Calculated properties

[r2SCAN with a full core hole] a-InGaZnO (In:Ga:Zn = 1:1:4), O atom (neighbours Ga at 1.91 Å (which has 4 O), Ga at 1.98 Å (4 O), Zn at 2.03 Å (4 O), In at 2.29 Å (5 O); 3.05 Å from the defect) at an O vacancy (charge +2; the missing O was bonded to 2 In and 2 Zn; nearest metals Zn at 2.2 Å, Zn at 2.2 Å, Ga at 2.7 Å, In at 2.8 Å and In at 2.9 Å) (remark: such values missed their lab check; a learned potential made the glass): shift of the onset of the O K-edge absorption (relative to the same atom without the defect) = 0.67 eV, shift of the centroid of the O K-edge absorption (relative to the same atom without the defect) = 0.20 eV
[r2SCAN with a full core hole] amorphous indium gallium oxide with an atomic In:Ga ratio of 1:5, O atom (of a hydroxyl; neighbours Ga at 1.96 Å (which has 5 O), In at 2.15 Å (6 O); H at 0.995 Å; 1.0 Å from the defect) at interstitial H (charge +1; as a hydroxyl; nearest metals Ga at 2.4 Å, Ga at 2.5 Å, In at 2.5 Å, Ga at 2.8 Å and Ga at 2.9 Å) (remark: such values missed their lab check; a learned potential made the glass): shift of the onset of the O K-edge absorption (relative to the same atom without the defect) = 1.76 eV, shift of the centroid of the O K-edge absorption (relative to the same atom without the defect) = 0.87 eV
[LAK with a full core hole on r2SCAN geometries] a-InGaZnO (In:Ga:Zn = 3:2:1), O atom (neighbours Ga at 1.93 Å (which has 4 O), In at 2.04 Å (4 O), In at 2.20 Å (5 O), In at 2.50 Å (5 O); 2.03 Å from the defect) at an O vacancy (charge +2; the missing O was bonded to 1 In, 1 Ga and 1 Zn; nearest metals Ga at 2.1 Å, Zn at 2.1 Å, In at 2.2 Å, Ga at 3.1 Å and Ga at 3.3 Å) (remark: such values missed their lab check; a learned potential made the glass): shift of the onset of the O K-edge absorption (relative to the same atom without the defect) = 0.55 eV, shift of the centroid of the O K-edge absorption (relative to the same atom without the defect) = 0.35 eV
[r2SCAN with a full core hole] amorphous InGaZnO4 (cooled at 3 K/ps), O atom (of a hydroxyl; neighbours Zn at 2.05 Å (which has 5 O), Zn at 2.08 Å (5 O), In at 2.34 Å (5 O); H at 0.973 Å; 0.97 Å from the defect) at interstitial H (charge +1; as a hydroxyl; nearest metals Zn at 2.5 Å, Zn at 2.6 Å, In at 2.7 Å, Zn at 2.9 Å and Zn at 3.0 Å) (remark: such values missed their lab check; a learned potential made the glass): shift of the onset of the O K-edge absorption (relative to the same atom without the defect) = 1.64 eV, shift of the centroid of the O K-edge absorption (relative to the same atom without the defect) = 0.67 eV
[r2SCAN with a full core hole] amorphous In-Ga-Zn oxide (In:Ga:Zn = 1:4:1), hydroxyl's O at interstitial H (charge +1) (remark: such values missed their lab check; a learned potential made the glass; some sites include a lasting rearrangement of the glass): shift of the onset of the O K-edge absorption (relative to the same atom without the defect, mean over 32 sites) = 1.84 eV, shift of the onset of the O K-edge absorption (relative to the same atom without the defect, lowest of 32 sites) = 1.16 eV, shift of the onset of the O K-edge absorption (relative to the same atom without the defect, highest of 32 sites) = 2.42 eV, scatter (1σ) of the shift of the onset of the O K-edge absorption (over 32 sites) = 0.34 eV, shift of the onset of the O K-edge absorption (relative to the same atom without the defect, mean over the 7 sites where it's bonded to 2 Ga) = 1.62 eV, shift of the onset of the O K-edge absorption (relative to the same atom without the defect, mean over the 6 sites where it's bonded to 1 Ga and 1 Zn) = 1.96 eV
[r2SCAN with half a core hole] In2O3 with an amorphous structure, O atom (neighbours In at 2.15 Å (which has 5 O), In at 2.16 Å (6 O), In at 2.18 Å (6 O), In at 2.42 Å (5 O); 2.75 Å from the defect) at an O vacancy (charge 0; the missing O was bonded to 4 In; nearest metals In at 1.8 Å, In at 1.9 Å, In at 2.2 Å, In at 2.9 Å and In at 3.5 Å) (remark: such values missed their lab check; a learned potential made the glass; it may ionize in a larger cell): shift of the onset of the O K-edge absorption (relative to the same atom without the defect) = -0.51 eV, shift of the centroid of the O K-edge absorption (relative to the same atom without the defect) = -0.12 eV
[LAK with a full core hole on r2SCAN geometries] a-InGaZnO (In:Ga:Zn = 2:3:1), O atom (neighbours Ga at 1.90 Å (which has 3 O), In at 2.15 Å (6 O), In at 2.20 Å (5 O); 3.25 Å from the defect) at an O vacancy (charge 0; the missing O was bonded to 2 Ga and 1 Zn; nearest metals Ga at 1.6 Å, Ga at 1.7 Å, Zn at 2.7 Å, Ga at 3.4 Å and Zn at 3.5 Å) (remark: such values missed their lab check; a learned potential made the glass): shift of the onset of the O K-edge absorption (relative to the same atom without the defect) = -0.31 eV, shift of the centroid of the O K-edge absorption (relative to the same atom without the defect) = 0.06 eV
[r2SCAN with a full core hole] amorphous indium zinc oxide with an atomic In:Zn ratio of 1:1, O atom (neighbours Zn at 2.10 Å (which has 4 O), In at 2.19 Å (5 O), Zn at 2.21 Å (5 O), In at 2.30 Å (6 O); 2.35 Å from the defect) at an O vacancy (charge +2; the missing O was bonded to 2 In and 2 Zn; nearest metals Zn at 2.1 Å, In at 2.3 Å, Zn at 2.5 Å, In at 3.0 Å and In at 3.6 Å) (remark: such values missed their lab check; a learned potential made the glass; includes a lasting rearrangement of the glass): shift of the onset of the O K-edge absorption (relative to the same atom without the defect) = -0.14 eV, shift of the centroid of the O K-edge absorption (relative to the same atom without the defect) = -0.42 eV
[r2SCAN with half a core hole] amorphous gallium zinc oxide with an atomic Ga:Zn ratio of 1:1, O atom (neighbours Ga at 1.85 Å (which has 3 O), Ga at 1.88 Å (4 O), Zn at 1.92 Å (3 O); 2.8 Å from the defect) at an O vacancy (charge 0; the missing O was bonded to 2 Ga and 2 Zn; nearest metals Zn at 1.7 Å, Ga at 1.8 Å, Ga at 1.8 Å, Zn at 2.6 Å and Zn at 3.1 Å) (remark: such values missed their lab check; a learned potential made the glass): shift of the onset of the O K-edge absorption (relative to the same atom without the defect) = -0.55 eV, shift of the centroid of the O K-edge absorption (relative to the same atom without the defect) = -0.11 eV
[r2SCAN with a full core hole] amorphous indium gallium oxide with an atomic In:Ga ratio of 1:2, O atom (neighbours Ga at 1.86 Å (which has 4 O), Ga at 1.90 Å (5 O), In at 2.07 Å (5 O); 3.8 Å from the defect) at an O vacancy (charge 0; the missing O was bonded to 1 In and 2 Ga; nearest metals Ga at 1.7 Å, In at 1.8 Å, Ga at 2.4 Å, Ga at 3.4 Å and Ga at 3.4 Å) (remark: such values missed their lab check; a learned potential made the glass; it may ionize in a larger cell): shift of the onset of the O K-edge absorption (relative to the same atom without the defect) = 0.33 eV, shift of the centroid of the O K-edge absorption (relative to the same atom without the defect) = -0.19 eV